Simulation summary

amorphous indium gallium zinc oxide with an atomic ratio of In:Ga:Zn = 2:1:1, metal atom (of those within 4 Å) whose 1s level changes most at an O vacancy (charge +2) / r2SCAN ΔSCF (remark: not checked against measurements; a learned potential made the glass; some sites aren't minima in HSE06; most sites include a lasting rearrangement of the glass) / dispersion (1 s.d.) of zinc 2p core-level shifts among the 12 such sites occupied by zinc: 0.28 eV